Calculated properties

Crystal & Space group & Functional & Remark & Energy of formation [eV per atom] \\
\hline
cubic Ag$_2$YLa & Fm-3m & WC & doubtful: it includes the strain energy of another functional's geometry & -0.28 \\
tetragonal AgRuMo & I4mm & LDA & - & 0.31 \\
MoRu2Ni2 & I4mm & LDA & doubtful: it includes the strain energy of another functional's geometry & 0.14 \\
orthorhombic AuSr$_2$Sb & Amm2 & r²SCAN & - & -1.03 \\
monoclinic ZnCdSi$_2$Sb$_2$P$_2$ & C2 & SCAN+rVV10 & - & -0.04 \\
rhombohedral Zn$_3$CdMgTe$_5$ & R3m & MACE-MPA-0+D3(BJ) (machine-learned potential) & - & -0.45 \\
monoclinic Pt$_2$Co$_3$Al & P2/m & AM05 & doubtful: it includes the strain energy of another functional's geometry & -0.21 \\
monoclinic Y$_5$Ge$_2$O$_{12}$ & C2/m & HSE & - & -2.98 \\
rhombohedral Ga$_2$In$_2$P$_3$Sb & R3m & SG4 & - & -0.15 \\
rhombohedral Cd$_3$Mg$_2$SeTe$_4$ & R3m & BLYP & doubtful: it includes the strain energy of another functional's geometry & -0.77 \\
orthorhombic AlTaHf$_2$C$_4$ & Pmmm & r²SCAN & - & -0.65 \\
tetragonal PtSrAs & I4$_1$md & GGA-PBEsol & - & -1.02 \\